Simulation summary

BaIr (P63/mmc)
functional: PET-OMat-S (machine-learned potential)
E_f: -0.23 eV atom⁻¹

CuHg2GaTe4 (I-4)
functional: HSE12
calculated maximum gap around the Fermi energy: 0.898 eV
calculated HOMO-LUMO energy gap ΔEHL: 0.898 eV

TaGe(001) surface (No. 198), 10.2 Å thin film
functional: SevenNet-l3i5 (machine-learned potential)
surface energy γ: 1.55 J m-2

NaTi2TaO6 (No. 148)
functional: N12
atomic volume: 11.7 Å^3/atom

CaRh2Al2(100) surface (No. 127), 7.4 Å thin film
functional: r²SCAN
mean distance to the closest neighbouring atom: 2.533 Å
extent of the slab's atomic coordinates along the surface normal: 5.666 Å
minimum interatomic distance: 2.425 Å

Ru2Co2NiAl5(010) surface (No. 38), 8.1 Å thin film
functional: HSE06
density of states within about 0.2 eV of the Fermi energy: 0.309 states/eV per atom
spin polarization P close to the Fermi level: -1.50 %
highest spin moment of any atom: 1.828 μ_B

Au2Ag7Ga2(110) surface (No. 12), 9.3 Å thin film
functional: GGA-PBEsol
calculated energy gap: 0.00 eV

KLiZnTe2(100) surface (No. 12), 12.0 Å thin film
functional: HSE06
calculated direct band gap: 2.375 eV

Yb2SnGe2 (No. 127), neutral vacant germanium site (Va(Ge)), 30-atom simulation cell
functional: r²SCAN
max. displacement of host atoms: 0.097 Å

CdIrSn2 (Cmcm)
functional: PET-MAD-S 1.6 (machine-learned potential)
E_f: -0.16 eV atom⁻¹

LaRh2NiB (No. 10), iron replacing nickel (Fe(Ni)), 1-in-6 replacement
functional: GGA-PBEsol
ΔE_sub: 0.82 eV

BaMgAu2Cd (No. 5)
functional: SevenNet-l3i5 (machine-learned potential)
atomic volume: 26.5 Å^3/atom

ordered ZrI2.5Br0.5 (No. 38)
functional: LDA
remark: doubtful: it includes the strain energy of another functional's geometry
E_f: -1.41 eV atom⁻¹

hafnium germanate (No. 88), ruthenium replacing hafnium (Ru(Hf)), 1-in-4 replacement
functional: r²SCAN
remark: doubtful: differences from other cells or methods may come from unequal k-meshes, smearings or other settings
highest spin moment of any atom: 1.345 μ_B

HfNbMnCo(110) surface (No. 216), 4.3 Å thin film
functional: PBEsol+SOC
workfunction: 4.17 eV

CsKIn2Pb2 (P4mm), neutral Cs interstitial, 24-atom cell
functional: r2SCAN-L
remark: doubtful
density of states within about 0.4 eV of the Fermi energy: 0.217 states/eV per atom